{"formula": "CrGa2Sb2", "sg": "Ibam", "case": "(010) surface, 17.5 Å film", "xc": "DFT-PBEsol", "average DOS within approximately ±0.2 eV of the Fermi level [states/eV per atom]": 0.176, "spin polarisation near the Fermi level [%]": 27.98, "largest on-site spin moment [Bohr magnetons]": 1.984}
{"formula": "GaO₄Ru", "case": "(001)-oriented film, about 8 Å thick ({101} on the underlying tetragonal axes)", "xc": "DFT (r2SCAN)", "average DOS within approximately ±0.2 eV of the Fermi level [states/eV per atom]": 0.323, "spin polarisation near the Fermi level [%]": -6.74, "largest on-site spin moment [Bohr magnetons]": 1.013}